Q: What does r2SCAN meta-GGA give for Sr2CdPAs (Cmc2_1, orthorhombic)?
A: The conduction-band effective mass is 0.16 m_0.